formula	space group	system	functional	valence band maximum below the vacuum level [eV]
rhombohedral ordered BaSe0.5S0.5	R-3m	(10-17) surface, top layer a half-occupied layer of S, then Ba, from the bulk band edges	HSE06 hybrid DFT	5.1
rhombohedral BaSrTeSe	R3m	(10-14) surface, top layer SrTe, then BaSe, from the bulk band edges	r2SCAN+rVV10	4.5